hydroxylated wz-ZnO(0001) (5.6 μ-OH nm⁻²), surface O atom (bonded to H and Zn, and to O of the adsorbate; donating an H bond to O; 0.5 Å above the adsorbate-free surface's top heavy atom) beside adsorbed atomic O, coverage 0.92 per nm² by r2SCAN on r2SCAN+rVV10 geometries (remark: the slab has an unscreened polarization field; a bond of the surface opens; less sure, as electrons probably drifted into a level that the hole pulls down) → Q<sub>Bader</sub> of O (final state, incl. core-hole charge) -0.48 e
hydroxylated monoclinic ZrO<sub>2</sub>(-111) surface (4.5 bridging OH/nm²), O atom (bonded to C) of intact adsorbed CO, coverage 0.75 per nm² by r2SCAN on r2SCAN+rVV10 geometries → ground-state q<sub>Bader</sub>(O) -1.13 e
hydroxylated (-111) surface of monoclinic HfO<sub>2</sub> with 2.3 terminal and 2.3 bridging OH groups per nm², surface O atom (bonded to 3 Hf, and to Si of the adsorbate; 1.4 Å below the adsorbate-free surface's top heavy atom) beside intact adsorbed SiH2(NMe2)2, coverage 0.76 per nm² by r2SCAN on r2SCAN+rVV10 geometries (remark: a bond of the surface opens) → ground-state q<sub>Bader</sub>(O) -1.50 e, Q<sub>Bader</sub> of O (final state, incl. core-hole charge) -0.91 e